Simulation summary

[r2SCAN+rVV10, harmonic] Nd3Te4 in I-43d: maximum phonon frequency (r2SCAN) = 137 1/cm, most negative vibrational frequency with the r2SCAN meta-GGA (0 if all frequencies are real) = 0 1/cm, r2SCAN-calculated lowest optical vibrational frequency at Γ (minus sign for imaginary modes) = 39 1/cm, tellurium phonon band centre ω_av (r2SCAN) = 100 1/cm, r2SCAN rms vibrational amplitude of Te per Cartesian direction at 0 K = 0.0391 angstrom, average force constant of the Te atoms from the r2SCAN meta-GGA = 83 N/m
[r2SCAN+rVV10, harmonic] rhombohedral AgCs2Rb3Sb2 in #160: maximum phonon frequency (r2SCAN) = 195 1/cm, most negative vibrational frequency with the r2SCAN meta-GGA (0 if all frequencies are real) = 0 1/cm, r2SCAN-calculated lowest optical vibrational frequency at Γ (minus sign for imaginary modes) = 35 1/cm, rubidium phonon band centre ω_av (r2SCAN) = 65 1/cm, r2SCAN rms vibrational amplitude of Rb per Cartesian direction at 0 K = 0.0598 angstrom, average force constant of the Rb atoms from the r2SCAN meta-GGA = 24 N/m